Computed values

DFT (PBEsol) predicts that B diffusion along the Σ7 (321)[-111] symmetric tilt grain boundary in fcc Rh (remark: the same calculation in r2SCAN missed its lab check) has a segregation energy referenced to the solute's lowest-energy site in bulk Rh (negative values favor segregation) of -1.30 eV. RPBE gives W diffusion along the Rh(111)/Al-terminated α-Al2O3(0001) coincidence interface (matched at 3:1 surface cells, rotated by 30°, Al2O3 strained by -2.2% and -2.2%) (remark: the same calculation in r2SCAN missed its lab check; an idealized interface; the cell's two interfaces act on each other across the thin layer) a segregation energy referenced to the solute's lowest-energy site in bulk Rh (negative values favor segregation) of -0.32 eV.